With DFT-PBE, we obtain for the (11$\bar{2}$0) surface of YGa$_2$ (P6/mmm) (d$_{slab}$ = 8.5 Å) a surface energy of 1.21 J/m2.